Simulation summary

With vdW-DF-cx, we obtain for Ba2SrPbTe2S2 (P2/m) (remark: doubtful) a hole mass (harmonic mean over directions) of 0.476 m_e.
Calculations on Bi2S2Se (Immm, no. 71) with PBEsol yield a hole mass (harmonic mean over directions) of 0.222 m_e, a shear modulus (Hill average) of 12.59 GPa, a Young's modulus (Hill average) of 34.16 GPa, a Poisson's ratio (Hill average) of 0.357 and a longitudinal speed of sound in a polycrystal of 2.988 km/s.
With r2SCAN+D4, we obtain for ordered Ba3In2As0.5P3.5 (P1, no. 1) a hole mass (harmonic mean over directions) of 0.425 m_e and an energy of mixing from Ba3In2P4 and Ba3In2As4 in the C2/c structure of -3.167 meV/atom.
With LDA, we obtain for ordered Mg0.5Cd0.25Zn0.25Te0.5Se0.5 (Pmm2, no. 25) (remark: doubtful) a hole mass (harmonic mean over directions) of 0.302 m_e.
Calculations on Li2CrOBr5 (Cm, no. 8) with TM (remark: doubtful) yield a hole mass (harmonic mean over directions) of 3.277 m_e.
Calculations on Ba2CdTeO6 (R-3, no. 148) with r2SCAN+D3(BJ)-ATM (remark: doubtful) yield a hole mass (harmonic mean over directions) of 1.477 m_e.
Calculations on SnPbHgO2Cl2 (Cm, no. 8) with LDA yield a hole mass (harmonic mean over directions) of 1.200 m_e, a shear modulus (Hill average) of 17.65 GPa, a Young's modulus (Hill average) of 47.55 GPa, a highest zone-centre vibration of the computed cell of 529.9 cm⁻¹, a Poisson's ratio (Hill average) of 0.347 and a longitudinal speed of sound in a polycrystal of 3.149 km/s.
Calculations on In5Ga2P3As4 (R3m, no. 160) with AK13 yield a hole mass (harmonic mean over directions) of 0.214 m_e.
With PBEsol, we obtain for Pb2Sb2O7 (Imma) a hole mass (harmonic mean over directions) of 1.544 m_e, a shear modulus (Hill average) of 72.40 GPa, a Young's modulus (Hill average) of 186.3 GPa, a Poisson's ratio (Hill average) of 0.287 and a longitudinal speed of sound in a polycrystal of 5.401 km/s.
With LDA, we obtain for ordered CaSi0.5Ge0.5O3 (Pmc21, no. 26) a hole mass (harmonic mean over directions) of 5.811 m_e.
With PBEsol, we obtain for Cd2MgZn3S6 (P1, no. 1) a hole mass (harmonic mean over directions) of 0.381 m_e, a shear modulus (Hill average) of 24.43 GPa, a Young's modulus (Hill average) of 65.50 GPa, a highest zone-centre vibration of the computed cell of 363.7 cm⁻¹, an energy of mixing from CdZn2S3 and CdMg2S3 in the Cc structure of 4.617 meV/atom and a Poisson's ratio (Hill average) of 0.340.
With PBEsol, we obtain for Pb2CdS2Se (Cm, no. 8) (remark: doubtful) a hole mass (harmonic mean over directions) of 0.331 m_e.
Calculations on CaMgSe2 (R-3m) with vdW-DF-C09 yield a hole mass (harmonic mean over directions) of 0.392 m_e.
With r2SCAN+D3(BJ), we obtain for Al2P2Se5S (Cm) (remark: doubtful) a hole mass (harmonic mean over directions) of 0.542 m_e.
With HSE06, we obtain for Li2YGaTe4 (I-4, no. 82) (remark: doubtful) a hole mass (harmonic mean over directions) of 3.125 m_e.
Calculations on Cd2AgGaTe4 (I-42m, no. 121) with LDA yield a hole mass (harmonic mean over directions) of 0.118 m_e.
With r²SCAN, we obtain for Fr3Cs3H2F4 (C2/m, no. 12) a hole mass (harmonic mean over directions) of 8.169 m_e, a highest zone-centre vibration of the computed cell of 676.5 cm⁻¹ and an energy of mixing from Fr3HF2 and Cs3HF2 in the P-3m1 structure of 1.387 meV/atom.
With optB88-vdW, we obtain for BaMgBiF (P4/nmm, no. 129) a hole mass (harmonic mean over directions) of 0.318 m_e.
With vdW-DF2, we obtain for CsBaCO3F (P-6m2, no. 187) (remark: doubtful) a hole mass (harmonic mean over directions) of 4.359 m_e.
With r2SCAN+D3(BJ), we obtain for ScSbSeTe2 (C2/m) a hole mass (harmonic mean over directions) of 0.399 m_e.
Calculations on CsRb3Se2 (P-4m2) with LDA yield a hole mass (harmonic mean over directions) of 2.080 m_e.
With mBJ, we obtain for Ba2GaNbO6 (Fm-3m, no. 225) (remark: doubtful) a hole mass (harmonic mean over directions) of 1.458 m_e.
With r²SCAN, we obtain for SrCaZnTeO6 (Cm, no. 8) (remark: doubtful) a hole mass (harmonic mean over directions) of 1.292 m_e.
Calculations on LiRuBr4 (I-4, no. 82) with r2SCAN+rVV10 (remark: doubtful) yield a hole mass (harmonic mean over directions) of 2.917 m_e.